Calculated properties

Task: estimate the LDA on r2SCAN geometries result for the I1 stacking fault on (0001) in Re in P63/mmc (under 2% compressive biaxial strain in the plane) (remark: not checked against measurements).
Answer: fault energy 75.7 mJ/m²

Task: estimate the HSE06 on r2SCAN geometries result for the intrinsic SF on (111) in gallium monophosphide (GaP) in F-43m (3% compressive strain normal to the plane, including the work done against the constant normal stress) (remark: not checked against measurements).
Answer: fault energy 58.4 mJ/m²

Q: What does HSE06 on r2SCAN geometries give for the I2 stacking fault on (0001) in Ge in P63/mmc?
A: The fault energy is -76.3 mJ/m².

Q: What does LDA on r2SCAN geometries give for the intrinsic SF on (111) in elemental silicon (Si) in Fd-3m (3% tensile strain normal to the plane, including the work done against the constant normal stress) (remark: not checked against measurements)?
A: The fault energy is 18.8 mJ/m².

Q: What does PBEsol on r2SCAN geometries give for the IDB* configuration of the (10-10) inversion domain boundary in gallium mononitride (GaN) in P63mc (remark: not checked against measurements)?
A: The fault energy is 321 mJ/m².

Q: What does DFT-r2SCAN give for the IDB* configuration of the (10-10) inversion domain boundary in zinc monoxide (ZnO) in P63mc (2% in-plane biaxial tension (strain)) (remark: not checked against measurements)?
A: The fault energy is 125 mJ/m².

Task: estimate the DFT-r2SCAN result for the (111) CTB in indium monophosphide (InP) in F-43m (rotational twin, free-electron concentration 2×10²⁰ cm⁻³) (remark: not checked against measurements).
Answer: fault energy 10.5 mJ/m²

Task: estimate the PBEsol on r2SCAN geometries result for the APB on (110) in carborundum (SiC) in F-43m (laterally shifted from the ideal geometry, n = 10×10²⁰ cm⁻³) (remark: not checked against measurements).
Answer: fault energy 2023 mJ/m²

Q: What does LDA on r2SCAN geometries give for the growth-type intrinsic stacking fault (I1) on (0001) in aluminium nitride (AlN) in P63mc (p = 10×10²⁰ cm⁻³) (remark: not checked against measurements)?
A: The fault energy is 101 mJ/m².

Q: What does LDA on r2SCAN geometries give for the extrinsic (extra-plane) stacking fault on (111) in cadmium(II) telluride (CdTe) in F-43m (remark: not checked against measurements)?
A: The fault energy is 14.3 mJ/m².

Q: What does PBEsol on r2SCAN geometries give for the coherent twin boundary through the anions on (111) in ScN in Fm-3m (remark: not checked against measurements)?
A: The fault energy is 1337 mJ/m².

Task: estimate the RPBE on r2SCAN geometries result for the twin lamella three spacings thick on (111) in Ag in Fm-3m (both faces together) (remark: not checked against measurements).
Answer: fault energy 13.5 mJ/m²

Task: estimate the PBEsol on r2SCAN geometries result for the intrinsic stacking fault on (111) in ZnSe in F-43m (with 10×10²⁰ free electrons per cm³) (remark: not checked against measurements).
Answer: fault energy 27.4 mJ/m²

Task: estimate the PBEsol on r2SCAN geometries result for the growth-type intrinsic stacking fault (I1) on (0001) in osmium (Os) in P63/mmc (2% biaxial compressive strain in the plane) (remark: not checked against measurements).
Answer: fault energy 367 mJ/m²

Task: estimate the LDA on r2SCAN geometries result for the (0001) I3 (T2) stacking fault in elemental ruthenium (Ru) in P63/mmc (remark: not checked against measurements).
Answer: fault energy 835 mJ/m²

Q: What does HSE06 on r2SCAN geometries give for the inclusion of four cubically stacked layers on (0001) in BN in P63mc (both faces together) (remark: not checked against measurements)?
A: The fault energy is -455 mJ/m².

Q: What does PBEsol on r2SCAN geometries give for the IDB* configuration of the (10-10) inversion domain boundary in beryllium monoxide (BeO) in P63mc (2% in-plane biaxial tension (strain)) (remark: not checked against measurements)?
A: The fault energy is 149 mJ/m².

Task: estimate the DFT-r2SCAN result for the intrinsic stacking fault on (111) in a random diamond-cubic Si0.667Ge0.333 alloy (neglecting segregation) (remark: this method missed its lab check).
Answer: fault energy 59.0 mJ/m²

Q: What does DFT-r2SCAN give for the (111) SISF in scandium trialuminide (Al3Sc) in Pm-3m (translation vector 1/3[-1-12], at a constant stress giving 3% contraction along the plane normal, with the work against it counted) (remark: this method missed its lab check)?
A: The fault energy is 160 mJ/m².

Q: What does DFT-r2SCAN give for the coherent twin boundary on (111) in GaSb in F-43m (a rotation twin, with 2×10²⁰ free electrons per cm³) (remark: not checked against measurements)?
A: The fault energy is 24.2 mJ/m².

Q: What does PBEsol on r2SCAN geometries give for the I2-type BSF on (0001) in zirconium (Zr) in P63/mmc (2% in-plane biaxial tension (strain)) (remark: not checked against measurements)?
A: The fault energy is 225 mJ/m².

Task: estimate the LDA on r2SCAN geometries result for the cubic stacking inclusion, four layers thick, on (0001) in indium mononitride (InN) in P63mc (both interfaces combined) (remark: not checked against measurements).
Answer: fault energy 138 mJ/m²

Task: estimate the RPBE on r2SCAN geometries result for the intrinsic stacking fault (ISF) on (111) in random fcc Ir0.75Rh0.25 (neglecting segregation) (remark: the same calculation in r2SCAN missed its lab check).
Answer: fault energy 317 mJ/m²

Q: What does LDA on r2SCAN geometries give for the APB on (110) in zinc monosulfide (ZnS) in F-43m (laterally shifted from the ideal geometry, n = 2×10²⁰ cm⁻³) (remark: not checked against measurements)?
A: The fault energy is 2325 mJ/m².